Q: What does HISS give for interstitial H near SiO2-covered polar faces of Al0.25Ga0.75N (1.0 Å into the amorphous SiO2 from interface 1, the metal face, (0001), of Al0.25Ga0.75N against SiO2, bonded to 1 O at charge +1, bonded to 1 Ga at charge -1) (remark: one site in one model; a metastable level in HSE06; the H stays a proton, with its electrons on the stack's own atoms; the same calculation in HSE06 missed its lab check)?
A: The thermodynamic charge transition level ε(+1/0) referenced to the Al0.25Ga0.75N valence band maximum is 4.00 eV and the thermodynamic charge transition level ε(0/-1) referenced to the Al0.25Ga0.75N valence band maximum is 2.49 eV.

Task: estimate the HISS result for aluminum vacancy (V_Al) in the vicinity of the Al2O3/Al0.25Ga0.75N(0001) interface (0.8 Å into the Al0.25Ga0.75N from interface 1, the Ga face, (0001), of Al0.25Ga0.75N against Al2O3, at a site bonded to 3 N + 1 O) (remark: one site in one model; the same calculation in HSE06 missed its lab check).
Answer: thermodynamic charge transition level ε(-1/-2) referenced to the Al0.25Ga0.75N valence band maximum 2.38 eV and thermodynamic charge transition level ε(-2/-3) referenced to the Al0.25Ga0.75N valence band maximum 2.90 eV

Q: What does HISS give for an Al vacancy near the interface of Si3N4 on polar Al0.25Ga0.75N surfaces (5.8 Å into the Al0.25Ga0.75N from interface 1, the metal face, (0001), of Al0.25Ga0.75N against Si3N4, at a site bonded to 4 N) (remark: one site in one model; not converged with the cell's size; the same calculation in HSE06 missed its lab check)?
A: The thermodynamic charge transition level ε(-2/-3) referenced to the Al0.25Ga0.75N valence band maximum is 2.68 eV.